With HSE03, we obtain for HfZrV₂Sn₂ in No. 63 (remark: doubtful: the cell and its end members may not have kept one structure) an energy of mixing from HfVSn and ZrVSn in the I4/mmm structure of -0.406 meV/atom.